Computed values

compound & system & functional & remark & solution energy of N taking up HF and NH$_3$ and giving off H$_2$O [eV per N] & ΔE$_{vac}$(doped) − ΔE$_{vac}$(undoped), both taken as the originally higher-E$_{vac}$ face minus the originally lower one [eV] \\
\hline
unsupported (100) nanosheet comprising 6 cationic layers of orthorhombic Pca21-Hf$_{0.5}$Zr$_{0.5}$O$_2$ & polar axis c, Hf and Zr in alternate planes, 1×2 cell, bare, doped with 1 N for O and 1 F for O per 51 Å² cell, dopants in the outermost cation layer at the face with the lower vacuum level before doping & r2SCAN on r2SCAN+rVV10 geometries & not checked against measurements; the doped film is only metastable & 1.153 & 0.38 \\